## LiYI$_{4}$ (P2/m)
r2SCAN meta-GGA results
crystallographic density D$_{x}$: 4.25 g/cm3
E$_{hull}$ (compound itself excluded from the hull): 18 meV per atom
cohesive energy of the solid: 3.33 eV per atom

## Pb5ZrTi4O15 (Cmm2)
r²SCAN+rVV10 results
crystallographic density D$_{x}$: 7.93 g/cm3
E$_{hull}$ (compound itself excluded from the hull): 9 meV per atom
cohesive energy of the solid: 5.99 eV per atom

## CePdSn (P-62m)
r2SCAN meta-GGA results
crystallographic density D$_{x}$: 8.66 g/cm3
E$_{hull}$ (compound itself excluded from the hull): -85 meV per atom
cohesive energy of the solid: 4.71 eV per atom
D(E$_{F}$): 0.31 per eV per atom

## SrPd2Ga5 (Immm)
r2SCAN meta-GGA results
crystallographic density D$_{x}$: 7.18 g/cm3
E$_{hull}$ (compound itself excluded from the hull): 37 meV per atom
cohesive energy of the solid: 3.59 eV per atom
D(E$_{F}$): 0.27 per eV per atom